Computed values

clean W(110) vs. a-Si$_{3}$N$_{4}$ bearing 4.3 NH$_{2}$/nm² and 4.3 NH/nm², initial uptake of Mo(CO)6 after the inhibitor benzotriazole (100 Pa; a full layer wherever it stays), under 10 Pa of precursor | transition-state theory on r2SCAN+rVV10 (no better than guessing on published processes) (remark: this method missed its lab check on sticking probabilities; first steps on ideal surfaces, not a film's selectivity; one patch of a glass that a learned potential made; the limits are for a further step that takes 1 s or no time; the slab has a lower form; this approach missed its lab check on selectivity; uptake on W(110) is rough) | lower limit of log10 of the uptake-rate ratio W(110)/Si$_{3}$N$_{4}$ at 350 °C: 9.9 | upper bound on log10 of the uptake-rate ratio, W(110) to Si$_{3}$N$_{4}$, at 350 °C: 13.7